Formula	Space group	System	Functional	Remark	Formation energy with the Fermi level at midgap [eV]
monoclinic Cu₂GeSTe₃Zn	Cm	Te_S defect, in the growth that favours it most	r²SCAN+rVV10 with HSE06 band edges	Its formation energy is below zero at every Fermi level, so either the crystal takes up this defect in bulk, or a competing phase that would limit it isn't listed	-0.22